Relaxed structures from a DFT study of an O vacancy near the interface of SiO2 on the polar faces of 4H-SiC

They can include metastable forms and reference structures, such as a clean host or a free molecule. Learned potentials proposed many of the starting structures, and made any amorphous part.

A reaction's end (C91H9O62Si120, net moment 1 μB), relaxed in r2SCAN:
282
Lattice="11.0972 0 0 -0.4268 11.089 0 -0.8096 0.6209 25.9901" pbc="T T T"
C 4.061 4.644 0.498
C 4.932 1.643 0.639
C 3.169 7.632 0.617
C 7.961 1.049 0.727
C 1.887 2.39 0.75
C 0.972 5.309 0.719
C 6.158 6.871 0.691
C 8.275 9.036 0.689
C 2.318 10.567 0.748
C 10.851 0.12 0.75
C 10.014 3.059 0.775
C 7.033 3.897 0.768
C 9.183 6.075 0.805
C 0.183 8.296 0.793
C 5.304 9.823 0.772
Si 3.626 2.906 1.225
Si 2.754 5.861 1.162
Si 6.596 2.182 1.339
Si 5.738 5.137 1.285
Si 7.854 7.33 1.341
Si 4.877 8.092 1.323
Si 1.895 8.825 1.333
Si 7.033 10.329 1.261
Si 1.459 0.668 1.369
Si 0.606 3.586 1.373
Si 8.738 4.324 1.38
Si -0.225 6.593 1.426
Si 9.983 9.507 1.365
Si 4.034 11.05 1.352
Si 9.634 1.372 1.484
C 2.751 5.85 3.119
C 6.595 2.157 3.227
C 3.62 2.905 3.155
C 5.729 5.118 3.187
C 7.876 7.326 3.225
C 4.878 8.078 3.208
C 1.905 8.811 3.223
C 10 9.528 3.249
C 7.034 10.318 3.183
C 4.035 11.042 3.232
C 1.469 0.674 3.251
C 9.602 1.394 3.321
C 0.619 3.615 3.254
C 8.736 4.362 3.254
C -0.221 6.578 3.28
Si 3.185 1.184 3.848
Si 5.31 3.393 3.835
Si 2.341 4.132 3.814
Si 7.439 5.601 3.846
Si 4.449 6.347 3.816
Si 1.497 7.078 3.844
Si 6.591 8.577 3.828
Si 6.171 0.435 3.853
Si 0.211 1.901 3.912
Si 8.299 2.639 3.882
Si 10.445 4.85 3.883
Si 9.582 7.811 3.88
Si 3.607 9.313 3.857
Si 0.619 10.032 3.871
Si 8.726 10.757 3.89
C 6.17 0.422 5.748
C 5.313 3.386 5.737
C 2.344 4.131 5.728
C 7.443 5.601 5.739
C 4.454 6.349 5.723
C 1.494 7.079 5.742
C 6.59 8.571 5.73
C 3.185 1.178 5.754
C 0.201 1.902 5.788
C 8.297 2.637 5.764
C 10.443 4.855 5.764
C 9.585 7.813 5.764
C 3.608 9.309 5.754
C 0.622 10.035 5.768
C 8.724 10.76 5.772
Si 1.482 0.674 6.399
Si 9.579 1.401 6.382
Si 6.586 2.143 6.373
Si 3.614 2.898 6.382
Si 0.64 3.634 6.377
Si 8.728 4.367 6.368
Si 5.73 5.117 6.356
Si 2.763 5.849 6.378
Si -0.216 6.584 6.367
Si 7.865 7.333 6.359
Si 4.885 8.072 6.367
Si 1.908 8.804 6.386
Si 10.011 9.537 6.394
Si 7.015 10.283 6.391
Si 4.037 11.031 6.386
C 8.731 4.364 8.247
C 5.727 5.118 8.242
C -0.212 6.588 8.245
C 7.863 7.339 8.236
C 1.48 0.676 8.291
C 9.578 1.398 8.255
C 6.581 2.133 8.258
C 3.615 2.892 8.284
C 0.645 3.635 8.257
C 2.76 5.848 8.278
C 4.887 8.07 8.265
C 1.908 8.803 8.279
C 10.011 9.541 8.28
C 7.014 10.285 8.285
C 4.035 11.026 8.285
Si 6.993 3.864 8.839
Si 9.162 6.121 8.829
Si 7.874 0.924 8.915
Si 4.883 1.656 8.94
Si 1.91 2.408 8.924
Si 10.039 3.114 8.85
Si 4.034 4.615 8.918
Si 1.054 5.353 8.912
Si 6.165 6.837 8.889
Si 3.189 7.571 8.918
Si 0.198 8.307 8.901
Si 8.297 9.052 8.905
Si 5.308 9.79 8.925
Si 2.334 10.529 8.919
Si -0.663 11.272 8.907
C 10.051 3.102 10.713
C 6.984 3.854 10.691
C 9.161 6.125 10.679
C 7.878 0.928 10.826
C 1.908 2.416 10.83
C 4.038 4.616 10.826
C 1.052 5.35 10.825
C 6.167 6.835 10.788
C 3.193 7.572 10.826
C 0.193 8.301 10.792
C 8.295 9.052 10.802
C 5.308 9.788 10.834
C 2.329 10.529 10.812
C -0.668 11.28 10.8
C 4.88 1.652 10.873
Si 8.731 4.36 11.109
Si 1.472 0.682 11.412
Si 5.771 5.099 11.397
Si -0.259 6.568 11.406
Si 7.882 7.306 11.397
Si 1.895 8.802 11.424
Si 10.014 9.548 11.402
Si 7.019 10.286 11.448
Si 9.586 1.432 11.453
Si 6.606 2.168 11.456
Si 3.602 2.907 11.5
Si 0.604 3.628 11.46
Si 2.765 5.849 11.466
Si 4.902 8.061 11.471
Si 4.023 11.001 11.498
C 8.738 4.345 12.834
C 1.475 0.684 13.27
C 5.816 5.085 13.278
C -0.289 6.54 13.31
C 7.899 7.278 13.297
C 1.872 8.796 13.297
C 10.018 9.564 13.273
C 7.02 10.287 13.338
C 9.582 1.459 13.428
C 6.62 2.179 13.388
C 0.565 3.631 13.415
C 2.784 5.862 13.378
C 4.921 8.051 13.415
C 4.019 10.98 13.443
C 3.587 2.927 13.457
Si 7.635 5.443 13.81
Si 8.353 2.883 13.889
Si 10.194 4.798 13.862
Si 1.416 7.073 13.912
Si 9.593 7.823 13.866
Si 0.621 10.051 13.891
Si 8.731 10.785 13.934
Si 6.179 0.438 13.995
Si 3.156 1.163 13.965
Si 0.219 1.88 13.993
Si 5.351 3.417 13.968
Si 2.251 4.192 14.05
Si 4.559 6.296 13.952
Si 6.661 8.534 13.973
Si 3.548 9.192 14.044
C 8.719 4.412 15.16
H 1.244 7.141 15.358
O 9.523 7.964 15.498
O 0.697 10.226 15.538
O 6.163 0.504 15.628
O 2.931 1.101 15.602
O 5.518 3.623 15.596
O 4.807 6.149 15.585
O 6.976 8.589 15.61
O 3.308 8.825 15.643
O 8.746 10.535 15.564
O 0.4 1.66 15.657
O 2.012 4.442 15.673
Si 8.475 9.036 16.145
Si 1.516 0.568 16.23
H 8.704 4.456 16.246
Si 5.197 4.889 16.551
H 10.24 1.67 16.974
H 3.772 10.684 17.003
Si 2.402 5.082 17.118
O 2.407 6.696 17.121
Si 3.044 8.19 17.132
Si 5.044 11.379 17.071
O 3.892 4.548 17.442
O 6.294 5.216 17.691
O 8.732 8.998 17.714
O 9.829 1.431 17.818
O 5.14 1.728 17.75
O 4.495 8.117 17.835
O 1.224 11.504 17.829
O 6.006 10.361 17.925
O 2.031 9.062 18.054
Si 8.519 2.228 18.328
O 1.507 4.508 18.336
O 8.866 3.827 18.522
O 9.016 6.531 18.7
Si 5.547 8.99 18.688
Si 8.396 8.011 18.943
Si 1.466 10.306 18.93
O 6.779 8.011 19.041
Si 4.638 2.268 19.196
O 3.05 2.582 19.32
Si 5.934 5.074 19.31
Si 8.788 5.124 19.487
O 5.477 3.558 19.624
O 0.05 10.031 19.646
O 8.115 1.517 19.744
Si 1.911 3.667 19.677
H 4.918 6.024 19.748
O 7.313 5.261 20.14
O 4.839 9.453 20.056
O 2.515 10.637 20.143
O 5.017 1.083 20.214
O 0.557 2.958 20.225
O 9.011 8.631 20.287
O 9.886 4.914 20.648
Si 4.062 10.723 20.667
Si 10.071 9.728 20.815
O 2.438 4.659 20.88
Si 8.641 1.211 21.239
Si -0.494 3.609 21.296
O 9.239 11.036 21.279
O 9.497 2.518 21.705
O 1.05 6.714 21.749
O -0.249 9.049 22.068
O 7.334 0.958 22.187
Si 1.655 5.264 22.174
O 4.498 10.697 22.228
O 0.429 4.219 22.508
Si 0.188 7.658 22.746
Si 5.619 11.544 23.057
O 9.963 6.812 23.195
O 2.537 5.543 23.504
O 5.225 1.592 23.831
O 1.135 7.939 24.036
O 8.835 4.473 24.093
O 4.094 3.712 24.215
O 9.769 2.044 24.304
O 5.086 5.997 24.308
O 3.935 8.187 24.261
O 6.676 8.258 24.27
O 2.393 10.126 24.328
O 8.71 10.386 24.322
O 6.164 10.667 24.287
O 0.001 11.246 24.323
O 2.622 1.592 24.359
Si 9.592 5.891 24.463
Si 3.679 5.191 24.601
Si 4.072 2.217 24.745
Si 5.322 7.522 24.813
Si 2.44 8.57 24.757
Si 7.316 9.683 24.824
Si 1.5 11.327 24.896
Si 9.634 11.637 24.875
Si 8.802 3.132 25.036
O 7.451 2.148 25.318
O -0.091 5.678 25.277
O 8.55 6.777 25.346
H 0.996 3.022 25.644
H 6.255 4.505 25.664
H -0.646 8.869 25.687
H 4.463 10.456 25.669

A reaction's end (C91H9O62Si120, net moment 1 μB), relaxed in HSE06:
282
Lattice="11.0972 0 0 -0.4268 11.089 0 -0.8096 0.6209 25.9901" pbc="T T T"
C 4.046 4.63 0.507
C 3.158 7.625 0.634
C 7.956 1.045 0.745
C 4.93 1.631 0.658
C 0.959 5.299 0.731
C 6.145 6.86 0.706
C 8.264 9.031 0.707
C 10.842 0.117 0.774
C 1.88 2.381 0.772
C 10.006 3.052 0.801
C 7.025 3.891 0.785
C 9.176 6.069 0.815
C 0.176 8.292 0.813
C 5.298 9.817 0.79
C 2.31 10.563 0.769
Si 3.621 2.895 1.242
Si 2.743 5.851 1.177
Si 5.725 5.127 1.296
Si 4.868 8.086 1.337
Si 7.027 10.327 1.282
Si 1.452 0.663 1.391
Si 6.591 2.176 1.362
Si 0.599 3.579 1.397
Si 8.73 4.321 1.4
Si -0.233 6.586 1.444
Si 7.844 7.322 1.353
Si 1.888 8.821 1.352
Si 9.973 9.502 1.383
Si 4.028 11.043 1.372
Si 9.626 1.366 1.51
C 2.748 5.845 3.129
C 6.592 2.155 3.246
C 3.619 2.9 3.168
C 5.724 5.114 3.198
C 7.872 7.322 3.236
C 4.875 8.075 3.221
C 1.903 8.809 3.239
C 7.032 10.316 3.198
C 4.033 11.039 3.249
C 1.466 0.67 3.269
C 9.6 1.391 3.343
C 0.617 3.611 3.272
C 8.733 4.36 3.27
C -0.223 6.575 3.296
C 9.997 9.525 3.264
Si 5.308 3.39 3.848
Si 2.341 4.128 3.826
Si 4.446 6.344 3.826
Si 6.59 8.575 3.839
Si 6.17 0.432 3.867
Si 3.184 1.182 3.863
Si 0.21 1.898 3.929
Si 8.297 2.636 3.897
Si 10.444 4.847 3.897
Si 7.435 5.598 3.856
Si 1.496 7.075 3.855
Si 9.579 7.808 3.891
Si 3.605 9.31 3.87
Si 0.617 10.029 3.885
Si 8.724 10.753 3.905
C 5.316 3.387 5.747
C 2.348 4.131 5.736
C 7.445 5.602 5.747
C 4.457 6.35 5.729
C 1.498 7.079 5.749
C 6.593 8.572 5.737
C 6.173 0.423 5.758
C 3.188 1.178 5.764
C 0.205 1.902 5.801
C 8.3 2.637 5.775
C 10.447 4.855 5.773
C 9.588 7.813 5.772
C 3.611 9.31 5.763
C 0.625 10.035 5.778
C 8.727 10.759 5.784
Si 1.487 0.673 6.408
Si 9.583 1.401 6.389
Si 6.589 2.144 6.381
Si 3.618 2.899 6.389
Si 0.645 3.634 6.382
Si 8.732 4.368 6.374
Si 5.733 5.118 6.361
Si 2.768 5.85 6.383
Si -0.211 6.585 6.371
Si 7.868 7.335 6.363
Si 4.889 8.074 6.373
Si 1.912 8.805 6.392
Si 10.014 9.537 6.402
Si 7.018 10.284 6.4
Si 4.042 11.033 6.394
C 8.74 4.368 8.249
C 5.734 5.123 8.243
C -0.202 6.593 8.245
C 7.87 7.344 8.238
C 1.491 0.679 8.297
C 9.586 1.399 8.259
C 6.589 2.136 8.263
C 3.624 2.895 8.287
C 0.654 3.637 8.258
C 2.769 5.851 8.279
C 4.896 8.076 8.268
C 1.917 8.809 8.282
C 10.02 9.545 8.285
C 7.022 10.29 8.29
C 4.046 11.031 8.29
Si 10.05 3.115 8.848
Si 7.001 3.869 8.835
Si 9.172 6.127 8.822
Si 7.884 0.928 8.92
Si 4.892 1.662 8.946
Si 1.921 2.412 8.926
Si 4.043 4.618 8.918
Si 1.063 5.357 8.908
Si 6.173 6.842 8.888
Si 3.199 7.576 8.916
Si 0.209 8.312 8.902
Si 8.305 9.058 8.906
Si 5.319 9.796 8.929
Si 2.347 10.534 8.923
Si -0.653 11.276 8.911
C 10.064 3.104 10.706
C 6.996 3.863 10.682
C 9.176 6.135 10.668
C 7.892 0.936 10.829
C 1.923 2.422 10.829
C 4.051 4.62 10.824
C 1.065 5.354 10.812
C 6.178 6.843 10.783
C 3.207 7.58 10.819
C 0.209 8.309 10.791
C 8.308 9.061 10.801
C 5.325 9.799 10.836
C 2.353 10.539 10.813
C -0.651 11.287 10.801
C 4.895 1.664 10.876
Si 8.746 4.368 11.087
Si 1.493 0.688 11.41
Si 0.616 3.633 11.449
Si 5.785 5.106 11.388
Si 2.776 5.856 11.447
Si -0.242 6.573 11.39
Si 7.896 7.312 11.383
Si 1.914 8.814 11.419
Si 10.028 9.556 11.396
Si 9.602 1.437 11.457
Si 6.621 2.182 11.452
Si 3.614 2.914 11.508
Si 4.915 8.072 11.463
Si 7.035 10.297 11.452
Si 4.048 11.016 11.505
C 8.756 4.355 12.809
C 1.503 0.689 13.26
C 5.833 5.099 13.267
C 2.796 5.872 13.347
C -0.266 6.543 13.287
C 7.917 7.282 13.275
C 1.9 8.813 13.291
C 10.035 9.569 13.267
C 7.041 10.299 13.349
C 9.603 1.462 13.435
C 6.644 2.206 13.374
C 0.576 3.638 13.389
C 4.935 8.067 13.402
C 3.598 2.937 13.476
C 4.063 11.004 13.452
Si 10.213 4.804 13.836
Si 7.656 5.45 13.788
Si 9.615 7.821 13.832
Si 8.381 2.899 13.87
Si 4.563 6.311 13.913
Si 1.438 7.087 13.886
Si 0.639 10.062 13.883
Si 8.755 10.783 13.936
Si 6.221 0.477 14.016
Si 3.18 1.16 13.986
Si 0.251 1.887 13.99
Si 5.37 3.435 13.964
Si 2.249 4.212 14.029
Si 6.679 8.536 13.952
Si 3.577 9.23 14.038
C 8.74 4.424 15.125
H 1.274 7.162 15.332
O 4.773 6.169 15.543
O 9.558 7.934 15.464
O 0.673 10.227 15.525
O 6.282 0.635 15.641
O 2.971 1.016 15.615
O 0.475 1.682 15.621
O 5.553 3.656 15.598
O 1.949 4.514 15.633
O 7.004 8.557 15.584
O 3.344 8.941 15.648
O 8.765 10.5 15.585
Si 8.499 8.968 16.125
Si 1.521 0.565 16.218
H 8.737 4.452 16.21
Si 5.15 4.926 16.517
H 9.405 0.832 16.802
Si 2.364 5.143 17.071
O 2.441 6.754 17.078
Si 3.082 8.244 17.101
Si 6.3 0.854 17.252
O 9.428 1.641 17.327
O 3.831 4.54 17.362
O 4.886 1.523 17.732
O 6.175 5.317 17.693
O 8.748 8.882 17.693
O 4.532 8.18 17.794
O 6.034 10.416 17.84
O 1.167 11.475 17.822
O 2.083 9.096 18.041
Si 8.147 2.024 18.232
O 1.469 4.618 18.309
O 8.357 3.639 18.479
O 8.814 6.356 18.62
Si 5.562 9.085 18.633
Si 8.356 7.889 18.91
Si 1.447 10.29 18.922
Si 4.48 2.231 19.134
O 6.76 8.088 19.056
H -0.426 1.056 19.225
O 2.913 2.585 19.218
Si 5.749 5.074 19.279
Si 8.512 4.961 19.419
O 5.363 3.52 19.455
Si 1.831 3.705 19.609
O 0.046 9.919 19.628
O 8.096 1.307 19.698
H 4.695 5.975 19.735
O 4.832 9.573 19.973
O 0.476 2.99 20.114
O 7.098 5.251 20.155
O 9.093 8.415 20.234
O 2.461 10.64 20.156
O 4.885 1.169 20.272
O 9.649 4.718 20.531
Si 4.008 10.764 20.659
Si 10.064 9.579 20.784
O 2.387 4.606 20.862
Si 8.62 1.054 21.199
Si -0.596 3.525 21.211
O 9.15 10.831 21.248
O 9.514 2.336 21.651
O 1.032 6.651 21.76
O -0.248 8.976 22.065
O 7.309 0.88 22.159
Si 1.592 5.181 22.158
O 4.467 10.675 22.21
O 0.314 4.177 22.409
Si 0.193 7.602 22.763
Si 5.595 11.502 23.046
O 9.966 6.771 23.223
O 2.468 5.394 23.508
O 5.216 1.551 23.833
O 1.156 7.894 24.037
O 8.808 4.46 24.13
O 9.74 2.038 24.325
O 4.15 3.695 24.251
O 5.021 6.007 24.301
O 3.927 8.213 24.283
O 6.666 8.237 24.302
O 2.348 10.117 24.343
O 6.147 10.633 24.279
O -0.014 11.265 24.349
O 2.624 1.588 24.384
O 8.696 10.384 24.355
Si 9.578 5.869 24.495
Si 3.647 5.155 24.604
Si 4.084 2.196 24.761
Si 5.297 7.517 24.829
Si 2.428 8.567 24.774
Si 7.301 9.671 24.841
Si 1.485 11.332 24.918
Si 9.616 11.637 24.901
Si 8.783 3.12 25.069
O -0.111 5.66 25.312
O 7.437 2.138 25.36
O 8.549 6.766 25.374
H 0.988 3.011 25.669
H 6.244 4.496 25.681
H -0.653 8.868 25.709
H 4.461 10.451 25.688

A reaction's end (C91H9O62Si120, net moment 1 μB), relaxed in HSE06:
282
Lattice="11.0972 0 0 -0.4268 11.089 0 -0.8096 0.6209 25.9901" pbc="T T T"
C 4.069 4.643 0.515
C 4.949 1.641 0.643
C 3.172 7.633 0.634
C 7.972 1.058 0.739
C 0.975 5.31 0.73
C 6.161 6.874 0.71
C 8.277 9.047 0.698
C 10.86 0.125 0.771
C 1.896 2.39 0.766
C 10.021 3.062 0.798
C 7.039 3.901 0.788
C 9.188 6.079 0.812
C 0.187 8.3 0.811
C 5.315 9.826 0.78
C 2.326 10.571 0.765
Si 3.638 2.904 1.236
Si 2.757 5.86 1.179
Si 5.744 5.14 1.303
Si 4.881 8.096 1.336
Si 7.041 10.338 1.278
Si 1.468 0.671 1.388
Si 6.605 2.185 1.359
Si 0.614 3.588 1.393
Si 8.743 4.33 1.399
Si -0.221 6.594 1.444
Si 7.859 7.335 1.351
Si 1.9 8.828 1.35
Si 9.986 9.511 1.379
Si 4.044 11.053 1.362
Si 9.641 1.375 1.505
C 2.755 5.849 3.128
C 6.599 2.158 3.242
C 3.627 2.903 3.163
C 5.732 5.119 3.2
C 7.88 7.328 3.234
C 4.881 8.08 3.219
C 1.909 8.812 3.236
C 7.038 10.32 3.194
C 4.041 11.043 3.241
C 1.474 0.674 3.265
C 9.607 1.395 3.338
C 0.624 3.615 3.268
C 8.74 4.364 3.269
C -0.218 6.578 3.294
C 10.002 9.529 3.26
Si 5.314 3.393 3.846
Si 2.347 4.131 3.823
Si 4.452 6.348 3.825
Si 6.595 8.579 3.836
Si 6.175 0.435 3.864
Si 3.19 1.184 3.858
Si 0.215 1.901 3.924
Si 8.303 2.639 3.893
Si 10.45 4.85 3.895
Si 7.442 5.602 3.856
Si 1.501 7.078 3.853
Si 9.585 7.811 3.89
Si 3.61 9.314 3.866
Si 0.622 10.032 3.882
Si 8.729 10.757 3.901
C 5.315 3.384 5.744
C 2.347 4.128 5.733
C 7.444 5.6 5.745
C 4.455 6.348 5.727
C 1.496 7.077 5.747
C 6.591 8.57 5.734
C 6.171 0.42 5.754
C 3.187 1.176 5.759
C 0.203 1.9 5.796
C 8.299 2.635 5.771
C 10.445 4.853 5.771
C 9.586 7.811 5.77
C 3.609 9.309 5.759
C 0.623 10.033 5.775
C 8.725 10.758 5.779
Si 1.484 0.671 6.404
Si 9.58 1.398 6.385
Si 6.587 2.141 6.377
Si 3.615 2.896 6.387
Si 0.643 3.632 6.38
Si 8.729 4.365 6.372
Si 5.73 5.115 6.359
Si 2.765 5.847 6.382
Si -0.214 6.582 6.37
Si 7.865 7.332 6.361
Si 4.886 8.071 6.37
Si 1.909 8.802 6.389
Si 10.012 9.535 6.399
Si 7.016 10.281 6.396
Si 4.039 11.03 6.391
C 8.73 4.359 8.247
C 5.725 5.114 8.241
C -0.212 6.585 8.245
C 7.861 7.336 8.235
C 1.48 0.672 8.292
C 9.576 1.393 8.255
C 6.58 2.128 8.258
C 3.614 2.887 8.285
C 0.646 3.63 8.256
C 2.759 5.843 8.278
C 4.886 8.067 8.264
C 1.907 8.799 8.279
C 10.011 9.537 8.281
C 7.013 10.282 8.286
C 4.035 11.023 8.286
Si 10.04 3.107 8.847
Si 6.99 3.859 8.833
Si 9.162 6.117 8.821
Si 7.873 0.92 8.915
Si 4.882 1.652 8.942
Si 1.909 2.403 8.924
Si 4.033 4.609 8.917
Si 1.052 5.348 8.91
Si 6.163 6.833 8.887
Si 3.187 7.567 8.916
Si 0.198 8.303 8.901
Si 8.296 9.048 8.901
Si 5.307 9.786 8.922
Si 2.332 10.524 8.917
Si -0.665 11.268 8.908
C 10.05 3.092 10.705
C 6.978 3.846 10.681
C 9.159 6.12 10.666
C 7.874 0.923 10.823
C 1.904 2.409 10.827
C 4.034 4.607 10.822
C 1.048 5.342 10.817
C 6.162 6.829 10.782
C 3.189 7.565 10.821
C 0.192 8.296 10.79
C 8.292 9.045 10.793
C 5.305 9.783 10.826
C 2.326 10.523 10.805
C -0.672 11.274 10.797
C 4.877 1.647 10.87
Si 8.728 4.353 11.086
Si 1.468 0.674 11.406
Si 5.767 5.09 11.386
Si -0.263 6.56 11.392
Si 7.879 7.298 11.381
Si 1.895 8.799 11.421
Si 10.01 9.542 11.393
Si 7.017 10.28 11.437
Si 9.582 1.426 11.453
Si 6.603 2.163 11.453
Si 3.596 2.898 11.5
Si 0.599 3.62 11.456
Si 2.76 5.84 11.454
Si 4.896 8.057 11.462
Si 4.02 10.995 11.489
C 8.731 4.332 12.807
C 1.468 0.673 13.259
C 5.81 5.075 13.266
C -0.295 6.529 13.29
C 7.895 7.265 13.274
C 1.874 8.792 13.297
C 10.01 9.553 13.265
C 7.015 10.276 13.326
C 9.574 1.45 13.427
C 6.616 2.174 13.383
C 0.555 3.623 13.405
C 2.776 5.85 13.36
C 4.911 8.047 13.402
C 4.016 10.972 13.419
C 3.575 2.913 13.457
Si 10.183 4.789 13.838
Si 7.632 5.432 13.784
Si 9.587 7.808 13.841
Si 8.351 2.883 13.881
Si 4.548 6.289 13.92
Si 1.411 7.065 13.888
Si 6.655 8.519 13.944
Si 0.613 10.044 13.884
Si 8.724 10.771 13.914
Si 6.169 0.429 13.98
Si 3.15 1.14 13.964
Si 0.216 1.87 13.996
Si 5.34 3.407 13.957
Si 2.239 4.183 14.041
Si 3.551 9.2 14.048
C 8.708 4.417 15.121
H 1.235 7.135 15.332
O 4.782 6.153 15.549
O 9.525 7.94 15.476
O 0.655 10.209 15.528
O 6.107 0.449 15.598
O 2.929 1.017 15.589
O 0.407 1.649 15.641
O 5.488 3.615 15.588
O 6.976 8.55 15.575
O 8.728 10.506 15.565
O 1.995 4.441 15.664
O 3.334 8.887 15.669
Si 8.46 8.981 16.12
Si 1.496 0.551 16.211
H 8.694 4.444 16.205
Si 5.175 4.904 16.513
H 8.979 0.931 16.566
O 8.635 1.765 16.923
Si 2.377 5.097 17.101
O 2.336 6.71 17.076
Si 3.024 8.18 17.114
Si 6.12 0.657 17.207
O 3.876 4.59 17.42
O 6.298 5.229 17.623
O 4.718 1.388 17.688
O 8.688 8.961 17.695
O 5.843 10.226 17.803
O 1.171 11.488 17.818
O 4.435 7.992 17.87
O 2.051 9.086 18.042
Si 9.177 2.2 18.39
O 1.513 4.538 18.351
H -0.528 1.782 18.504
O 9.014 3.823 18.462
O 8.982 6.517 18.731
Si 5.474 8.922 18.668
Si 8.352 7.994 18.946
Si 1.457 10.305 18.92
O 6.741 7.992 19.049
Si 4.539 2.151 19.109
Si 5.947 4.931 19.214
O 5.532 3.381 19.325
O 3.01 2.598 19.361
Si 8.812 5.078 19.465
O 8.34 1.504 19.628
O 0.04 10.011 19.637
Si 1.911 3.715 19.701
H 4.921 5.815 19.758
O 4.8 9.428 20.036
O 7.313 5.082 20.064
O 2.493 10.638 20.142
O 5 1.067 20.206
O 0.567 3.014 20.271
O 8.983 8.647 20.266
O 9.861 4.912 20.677
Si 4.046 10.706 20.652
Si 10.067 9.708 20.81
O 2.449 4.692 20.904
Si 8.683 1.211 21.19
Si -0.492 3.634 21.343
O 9.261 11.025 21.29
O 9.517 2.511 21.716
O 1.059 6.72 21.778
O 7.325 0.97 22.071
O -0.264 9.023 22.06
Si 1.668 5.277 22.204
O 4.513 10.689 22.205
O 0.434 4.243 22.543
Si 0.187 7.656 22.768
Si 5.638 11.559 23.001
O 9.969 6.807 23.224
O 2.55 5.539 23.532
O 5.244 1.599 23.795
O 8.841 4.471 24.122
O 1.134 7.953 24.051
O 4.121 3.716 24.232
O 6.218 10.7 24.23
O 9.758 2.042 24.328
O 5.095 6.006 24.33
O 3.932 8.185 24.283
O 6.668 8.278 24.297
O 2.393 10.127 24.349
O 0.016 11.276 24.343
O 2.653 1.588 24.37
O 8.739 10.38 24.354
Si 9.593 5.889 24.492
Si 3.696 5.19 24.624
Si 4.105 2.214 24.741
Si 5.321 7.53 24.835
Si 2.439 8.573 24.776
Si 7.323 9.703 24.829
Si 1.515 11.337 24.914
Si 9.646 11.642 24.899
Si 8.803 3.133 25.065
O -0.095 5.687 25.309
O 7.45 2.16 25.353
O 8.548 6.769 25.369
H 1.002 3.019 25.662
H 6.261 4.511 25.685
H -0.641 8.873 25.707
H 4.477 10.458 25.676
